First-principles data

- GaB4P5 (Imm2), neutral P vacancy (next to 2 B and 2 Ga), 30-atom cell, from the pure elements: r²SCAN+D3(BJ) formation energy 2.12 eV
- trigonal Hf₃Zr₃RhSb₂ (P31m), Ta incorporated on the Hf sublattice, 1 in 9: r²SCAN density of states within about 0.4 eV of the Fermi level 0.656 states/eV per atom
- tetragonal CaCu₂Al₂ (I4/mmm): HSE density of states within about 0.4 eV of the Fermi level 0.388 states/eV per atom
- orthorhombic Cs₂RbMg₁₂As₉ (Cmmm): SCAN (remark: doubtful: it includes the strain energy of another functional's geometry) formation energy -0.78 eV/atom
- triclinic ordered GaAs₀.₇₅Sb₀.₂₅ (P1), Fe incorporated on the Ga sublattice (site 8 of 8), 1 in 16: WC (remark: doubtful: the moment doesn't fit the electron count, so bands are partly filled on this k-mesh) net spin moment of the cell 3.68 μB, largest spin moment on one atom 2.964 μB
- orthorhombic Co₆Zn₂CdSi₃ (Cmmm): HSE transverse speed of sound in a polycrystal 3.490 km/s, elastic Debye temperature 514.6 K
- monoclinic Pd₂Au₆Al (C2/m), (100) slab, 21.1 Å film: r²SCAN+SOC work function 4.97 eV
- SrHfO3 (R-3c), Nb substituting for Hf, 1 in 6: GGA-PBEsol substitution energy 2.98 eV
- monoclinic Ga₂V₂O₇ (C2/m), (010) slab, 12.8 Å film: r²SCAN+rVV10 ionization energy 5.10 eV
- indium(III) phosphide (InP), Pd incorporated on the In sublattice, 1 in 16: DSH (remark: doubtful: a hybrid seldom loses a moment, so this one has probably kept a false state from its start) calculated widest gap near the Fermi level 0.601 eV, calculated gap between filled and empty levels 0.000 eV, net spin moment of the cell 0.000 μB, largest spin moment on one atom 0.000 μB; vs expt.: InP (F-43m): band gap = 1.3 eV (p-type)
- tetragonal Sc₂FeAu (P4/mmm), neutral Au-on-Fe antisite, 32-atom cell, from the pure elements: BEEF-vdW (remark: doubtful: it includes the strain energy of another functional's geometry) formation energy -0.44 eV
- pyrite-type FeTe2 (Pa-3), (001) surface, 6.2 Å film: r²SCAN electron affinity 4.40 eV
- trigonal CaMgCu₂P₂ (P3̄m1), (112̄0) slab, 3.9 Å film: r²SCAN ionization energy 4.00 eV
- Lu2InF7 (Cmmm): r²SCAN volume 16.4 Å³/atom
- hexagonal Sc₃RuCo₂Sn₃ (P6̄2m), (101̄0) slab, 6.4 Å film: vdW-DF2 (remark: doubtful: it includes the strain energy of another functional's geometry) surface energy 1.13 J/m2
- monoclinic Sb₂AsS₂ (C2/m): HISS+SOC calculated widest gap near the Fermi level 0.759 eV, calculated gap between filled and empty levels 0.759 eV
- orthorhombic RbAuCdS₂ (Pcca), (001) slab, 10.4 Å film: HSE calculated band gap 1.45 eV; vs expt.: bulk RbAuCdS2 (orthorhombic): band gap = 2.81 eV
- Cd4HgS4Te (Cm), (010) surface, 6.3 Å film: HISS electron affinity 3.70 eV
- AuCu3 (P63/mmc), Ag substituting for Cu, 1 in 18: r²SCAN density of states within about 0.4 eV of the Fermi level 0.310 states/eV per atom
- tetragonal Rb₂MgCl₂I₂ (I4/mmm), (100) slab, 5.1 Å film: GGA-PBEsol calculated band gap 3.64 eV
- rhombohedral LaYBiTe (R3m), (112̄0) slab, 4.5 Å film: DFT-LDA work function 3.43 eV
- orthorhombic Ca₃Ag₂Zn (Cmmm): r²SCAN density of states within about 0.4 eV of the Fermi level 0.682 states/eV per atom
- trigonal Zr₂TaC₂N (P3m1): SevenNet-0 (machine-learned potential) elastic constant C44 141.6 GPa, Poisson's ratio (Hill average) 0.304, longitudinal speed of sound in a polycrystal 6.825 km/s, transverse speed of sound in a polycrystal 3.624 km/s, elastic Debye temperature 522.7 K
- tetragonal TaNb₂As (I4̄), (110) slab, 14.5 Å film: PET-OMAD-S (machine-learned potential) surface energy 1.84 J/m2